Simulation summary

Compound	Space group	System	Method	Remark	Result
SrPbSb2O4Cl2	Amm2	-	DFT-PBEsol	-	Hill shear modulus 27.30 GPa; polycrystalline Young's modulus (Hill) 70.25 GPa; νH 0.286; longitudinal wave velocity of the polycrystalline aggregate 3.875 km/s; shear sound speed (polycrystalline) 2.120 km/s
Li2AlGaSe4	I-4	-	PET-OMAD-S (machine-learned potential)	-	single-crystal elastic constant C44 24.90 GPa; νH 0.307; longitudinal wave velocity of the polycrystalline aggregate 3.944 km/s; shear sound speed (polycrystalline) 2.081 km/s; θD^el 243.8 K
Ba4Mn4Sn3Ge	I4mm	-	DFT-PBEsol	not the ground state; without LO-TO splitting	highest-frequency Γ mode without LO–TO splitting 209 cm⁻¹
PtZr2S3Se3	P3m1	-	HSE06+D3(BJ)	-	lowest optical-branch frequency at the BZ center (negative for an imaginary mode) 30.56 cm⁻¹
BaSnF6	Fm-3m	+1.6% biaxial strain in the (001) plane, other dimensions held	PBEsol+D3	-	calculated smallest direct gap 5.283 eV
ZrMoNiSi3	Amm2	on the lattice of ZrHfNiSi3	DFT-r2SCAN	-	nearest-neighbor distance averaged over all atoms 2.527 angstrom; average Mo-site bond length (10 nearest neighbors) 2.644 angstrom
HInO2	R3m	-	DFT-HSE06	-	formation enthalpy -1.45 eV per atom
HfTi2In	Pmmm	-	PET-MAD-S 1.6 (machine-learned potential)	-	average volume per atom 19.5 Å³ per atom
KScO2	P6_3/mmc	-	MACE-MPA-0 (machine-learned potential)	-	formation enthalpy -2.89 eV per atom
BaBi2B2O7	R32	-	AM05	-	calculated Eg 2.43 eV
SrPdPt2O6	Cmmm	-	optB88-vdW	-	average volume per atom 12.6 Å³ per atom
Al2B3P4As	R3m	-	PET-MAD-S 1.6 (machine-learned potential)	-	bulk elastic modulus 109 GPa
LiYPdGe	F-43m	-	DFT-PBEsol	doubtful	average high-frequency dielectric constant 21.39; static refractive index n(0) averaged over directions 4.625
ZrSn2S2Se4	C2/m	at 2 GPa	rVV10	without LO-TO splitting	highest-frequency Γ mode without LO–TO splitting 287 cm⁻¹
NaCa2SbO	P4/mmm	-	PET-OMAD-S+D3(BJ) (machine-learned potential)	-	lowest optical-branch frequency at the BZ center (negative for an imaginary mode) 133.3 cm⁻¹; direction-averaged lattice contribution to the thermal conductivity at room temperature 6.228 W m-1 K-1; κph(300 K) perpendicular to the c axis 6.459 W m-1 K-1; lattice thermal conductivity κL along c at room temperature 5.766 W m-1 K-1; directionally averaged lattice thermal conductivity at room temperature without isotope scattering 6.311 W m-1 K-1
Cs4BiAsSb4	Fmm2	-	DFT-PBEsol	-	bulk elastic modulus 9 GPa